At the r²SCAN level, MgZrCu [P-62m, #189] shows a Zr 4d contribution to N(EF) in states per eV per Zr atom of 1.47 and a Cu 3d contribution to N(EF) in states per eV per Cu atom of 0.12.

At the HSE level, Sm2TbIn3Te6 [C2/m, #12] (remark: 4f levels left out) shows a calculated band-gap energy of 0.12 eV.

According to r2SCAN+U, Rb3TlPu2O9 [P-3m1] has a net magnetic moment μ of 0.00 μB/atom.

At the r2SCAN+rVV10 level, C16H16N2O5S [P21, #4] shows an energy offset between the first and second valence bands of 0.00 eV.